DFT results

* Nd-doped antipolar orthorhombic Pbca ZrO$_2$ with 18.8% Nd on the cation sites and 4.69% charge-compensating O vacancies on the O sites, fully relaxed Zr$_{26}$Nd$_6$O$_{61}$ supercell, one special quasi-random structure: r²SCAN+rVV10 mean Bader charge of Nd 2.21 e, mean Bader charge of Zr 2.67 e, mean Bader charge of O -1.36 e
* Hf$_{0.5}$Zr$_{0.5}$O$_2$:Nd (18.8 cat%) in the monoclinic P21/c phase with compensating V_O on 4.69% of sites, fully relaxed Hf$_{13}$Zr$_{13}$Nd$_6$O$_{61}$ supercell, one special quasi-random structure: r²SCAN+rVV10 (remark: a more distorted form of the stress-free monoclinic phase is lower) mean Bader charge of Nd 2.20 e, mean Bader charge of Hf 2.72 e, mean Bader charge of Zr 2.66 e, mean Bader charge of O -1.36 e
* neodymium-doped HfO$_2$ in the polar Pca2_1 phase, Nd on 6.25% of cation sites with compensating V_O on 1.56% of O sites, fully relaxed Hf$_{30}$Nd$_2$O$_{63}$ supercell, one special quasi-random structure: r²SCAN+rVV10 mean Bader charge of Nd 2.20 e, mean Bader charge of Hf 2.73 e, mean Bader charge of O -1.37 e
* neodymium-doped HfO$_2$ in the polar Pca2_1 phase, Nd on 6.25% of cation sites with compensating V_O on 1.56% of O sites, (111) film, 0% epitaxial strain, one Hf$_{30}$Nd$_2$O$_{63}$ SQS supercell: r²SCAN+rVV10 mean Bader charge of Nd 2.20 e, mean Bader charge of Hf 2.73 e, mean Bader charge of O -1.37 e
* neodymium-doped ZrO$_2$ in the polar Pca2_1 phase, Nd on 6.25% of cation sites with compensating V_O on 1.56% of O sites, (111) film, 0% epitaxial strain, one Zr$_{30}$Nd$_2$O$_{63}$ SQS supercell: r²SCAN+rVV10 mean Bader charge of Nd 2.20 e, mean Bader charge of Zr 2.68 e, mean Bader charge of O -1.35 e